DFT results

Calculations on Ti2Au2AlIn in P-4m2, No. 115 with r2SCAN yield a hole effective mass (harmonic mean over directions) of 1.334 m₀, a shear modulus (VRH average) of 54.47 GPa, an E_Hill of 142.6 GPa, an elastic stiffness c11 of 206.0 GPa and an elastic stiffness c12 of 69.18 GPa.

Calculations on Hf3PtS6Se2 in C2/m, No. 12 with r²SCAN+rVV10 yield a hole effective mass (harmonic mean over directions) of 0.318 m₀.

With r2SCAN, we obtain for LuSiO in R-3m, No. 166 ([11-20]–[1-100] shear strain: +1.12%) a hole effective mass (harmonic mean over directions) of 0.614 m₀, an E(ε) − E(0) of 0.450 meV atom⁻¹ and a shearing stress (τ) of 0.795 GPa.

With rMGGAC, we obtain for Ga2TeS in R3m, No. 160 (remark: doubtful) a hole effective mass (harmonic mean over directions) of 0.567 m₀.

Calculations on Nb2Re2S7Te in Pm, No. 6 (+0.5% uniaxial strain parallel to [010]) with rVV10 yield a hole effective mass (harmonic mean over directions) of 1.052 m₀, an E(ε) − E(0) of 0.263 meV atom⁻¹ and a σ (uniaxial, tension positive) of 0.835 GPa.

With mTASK, we obtain for Na2SrSe2 in P-3m1, No. 164 (-2% biaxial strain parallel to (11-20)) a hole effective mass (harmonic mean over directions) of 1.167 m₀.

With PBEsol, we obtain for Ca2ZnO2I2 in C2/m, No. 12 a hole effective mass (harmonic mean over directions) of 0.647 m₀ and a median energy of optical transitions of 6.351 eV.

With r²SCAN+D3(BJ), we obtain for SbAs5S3Se6 in Cm, No. 8 (+1.5% uniaxial strain parallel to [100]) a hole effective mass (harmonic mean over directions) of 0.364 m₀, an E(ε) − E(0) of 0.082 meV atom⁻¹ and a σ (uniaxial, tension positive) of -0.194 GPa.

With rev-vdW-DF2, we obtain for CTe2 in Pa-3, No. 205 (remark: doubtful: two programs disagree under rev-vdW-DF2) a hole effective mass (harmonic mean over directions) of 0.619 m₀.

Calculations on Mo4Te7Se in Cm with LDA yield a hole effective mass (harmonic mean over directions) of 1.701 m₀.

With r2SCAN, we obtain for LiY2RuO6 in C2/m, No. 12 a hole effective mass (harmonic mean over directions) of 1.836 m₀ and a highest spin magnetic moment among all atomic sites of 2.058 μB.

Calculations on high-pressure clinoenstatite (MgSiO3) (+2% (100) biaxial strain, out-of-plane dimension fixed) with r2SCAN (remark: doubtful) yield a hole effective mass (harmonic mean over directions) of 2.743 m₀.

With PBEsol, we obtain for Hg3Mg5S7Se in P3m1, No. 156 (+2% (0001) biaxial strain, out-of-plane dimension fixed) a hole effective mass (harmonic mean over directions) of 0.299 m₀, an E(ε) − E(0) of 7.499 meV atom⁻¹ and a ⟨σ_∥⟩ (tension positive) of 2.464 GPa.

With optB88-vdW, we obtain for C4Cl6Ge2O4Ru in P21/c, No. 14 (at p = 4 GPa) (remark: doubtful) a hole effective mass (harmonic mean over directions) of 3.772 m₀.

With PBEsol, we obtain for Rb2NaNF6 in Fm-3m (remark: doubtful) a hole effective mass (harmonic mean over directions) of 6.162 m₀.

With MVS, we obtain for 2H-YCuO2 (remark: doubtful) a hole effective mass (harmonic mean over directions) of 1.846 m₀.

With PBEsol, we obtain for Ga4P3Bi in I-42m a hole effective mass (harmonic mean over directions) of 0.106 m₀, a shear modulus (VRH average) of 42.74 GPa, an E_Hill of 106.5 GPa, an elastic stiffness c11 of 110.3 GPa and an elastic stiffness c12 of 49.11 GPa.

Calculations on RbInBiH in P3m1, No. 156 with r2SCAN yield a hole effective mass (harmonic mean over directions) of 0.077 m₀.

With HSE06, we obtain for Zn2LaBiO6 in R-3, No. 148 ([11-20]–[1-100] shear strain: +3.6%) (remark: doubtful) a hole effective mass (harmonic mean over directions) of 1.517 m₀.

With r2SCAN, we obtain for PbSnS3 in Cmcm, No. 63 a hole effective mass (harmonic mean over directions) of 0.595 m₀, a shear modulus (VRH average) of 25.56 GPa, an E_Hill of 63.89 GPa, a Poisson's ratio (Hill) of 0.250 and a v_L (polycrystal) of 3.599 km s⁻¹.

With PBEsol, we obtain for ThZrTiO6 in Cm, No. 8 (+0.8% uniaxial strain parallel to [100]) a hole effective mass (harmonic mean over directions) of 1.470 m₀, an E(ε) − E(0) of 0.433 meV atom⁻¹ and a σ (uniaxial, tension positive) of 1.274 GPa.

Calculations on HgMoO4 in P2/c with AM05 yield a hole effective mass (harmonic mean over directions) of 1.056 m₀.

With mBEEF, we obtain for C4H16Cl6N2Pt in Immm (-1.6% uniaxial strain along [100]) (remark: doubtful) a hole effective mass (harmonic mean over directions) of 4.992 m₀.

With LDA, we obtain for GeS2 in I-42d, No. 122 (remark: doubtful: it relaxed to a cell whose proportions differ from the given one's by over 8%) a hole effective mass (harmonic mean over directions) of 0.509 m₀.